DFT results

rhombohedral In3Al2NP4 (space group R3m, #160) | r²SCAN | unit-cell edge length a 3.926 Å | c 48.01 Å | calculated density 4.168 g/cm³ | mean nearest-neighbor separation 2.301 Å